DFT results

DFT-r2SCAN gives a copper interstitial in InP (in the lowest form on its migration path) (remark: this method missed its lab check) a defect relaxation volume in charge state +1 at EF = E_VBM of 9.1 Å^3 and a relaxation volume (charge state +1, electron reservoir at the CBM) of 22.8 Å^3. DFT-HSE06 gives B on Ga's site next to a vacancy of Ga in wurtzite GaN (P63mc) (net spin 3 μB at charge 0 and 2 μB at charge -1, in a metastable form at charge -1) (remark: the spin is unsure; such values missed their lab check) a relaxation energy in charge state 0, from the equilibrium geometry of charge state -1 of 0.48 eV, a Huang–Rhys factor in charge state 0, starting from the geometry of charge state -1 of 11, an accepting-mode phonon energy ħΩ for charge state 0, along the 0/-1 configuration coordinate of 34 meV, a relaxation energy in charge state -1, from the equilibrium geometry of charge state 0 of 0.49 eV, a Huang–Rhys factor in charge state -1, starting from the geometry of charge state 0 of 11 and an accepting-mode phonon energy ħΩ for charge state -1, along the 0/-1 configuration coordinate of 37 meV.